Computed values

Sc₂Se₃ in No. 70
functional: r2SCAN
calculated density: 4.48 g/cm³
decomposition energy ΔEd (compound minus competing phases): -100 meV per atom
crystal binding energy relative to isolated atoms: 5.10 eV atom⁻¹
expt.: density = 4.55 g/cm³ (Sc2S3 type, orthorhombic, 298 K), cohesive energy = 4.91 eV per atom (heats of formation)

CsSc₉Ir₈Pt₄Al₅Te₂ in No. 47
functional: r2SCAN
formation energy: -1.16 eV atom⁻¹

TiTa₄N₅ in No. 166, species: O2
functional: r2SCAN
−ΔE_rxn for O₂ uptake: 7.64 eV per molecule
gravimetric O₂ uptake in the first step: 7.6 %

KVO₃ (120) in No. 57
functional: r2SCAN
surface energy: 0.27 J m-2

Mg6CdBi in P-6m2, (0001) surface
functional: RPBE
remark: on (0001), nearest to Bi and Mg
RPBE activation energy for H₂O dissociation from the gas phase: 0.36 eV
dissociation barrier of adsorbed H₂O (RPBE): 0.61 eV
RPBE transition-state energy for H₂O dissociation: 0.36 eV
RPBE energy of H₂O fragments coadsorbed on neighboring sites: -0.55 eV

Ta₄CN₃ in No. 187, Hᵢ defect
functional: r2SCAN
E_bind (single H interstitial): 0.13 eV
change in cell volume induced by one extra hydrogen atom: 2.5 Å^3
difference in total cell magnetic moment (with minus without one interstitial H atom): -0.94 μ_B

GaO in No. 61
functional: r2SCAN
calculated density: 4.97 g/cm³
decomposition energy ΔEd (compound minus competing phases): -30 meV per atom
crystal binding energy relative to isolated atoms: 4.61 eV atom⁻¹

Ag3Cd2Al3 in P3m1
functional: r2SCAN
formation energy: 0.02 eV atom⁻¹

NaCdInI₃Br in No. 62
functional: the study of doping limits (r2SCAN, against HSE06's band edges)
n-type doping limit below the conduction band minimum: 0.92 eV

BiNb₅O₁₅ in No. 2
functional: r2SCAN
formation energy: -2.53 eV atom⁻¹

CdGa₂Se₄ in No. 146
functional: HSE06
calculated bandgap: 2.34 eV
expt.: CdGa2Se4 (defect chalcopyrite, I-4): band gap = 2.43 eV (298 K)

WTeO₆ in No. 13
functional: r2SCAN+U
surface V_O formation energy: 2.38 eV

RbF·H₂O in No. 51
functional: r2SCAN
total magnetic moment per atom: 0.00 μB/atom

Y₂HfS₅ in No. 62
functional: r2SCAN+rVV10
Eb (hydrogenic donor): 37.6 meV
hydrogenic donor radius: 10.9 Å
ε_static (point-charge screening): 17.5

TlCa₇YCu₇F₃₂ in No. 3
functional: r2SCAN+U
remark: the magnetic order is undecided
largest site-resolved magnetic moment: 0.80 μ_B
magnetization: 0.02 T
magnetic energy difference ΔE = E_other − EFM (lowest-energy other order): 0.0 meV per magnetic atom

Ba3Lu2Cu2O5Te2 in I4/mmm
functional: SCAN
total magnetic moment per atom: 0.00 μB/atom